DFT results

PBEsol predicts that MgCdZn2Te4 (space group Amm2) has a B0 of 44 GPa. PET-OMAD-S (machine-learned potential) gives LaRhSn3 (space group I4mm) a B0 of 81 GPa. PBEsol gives AlGaSe3 (space group Cc) a B0 of 25 GPa. vdW-DF2 predicts that TlNbO4 (space group P2/c) has a B0 of 115 GPa.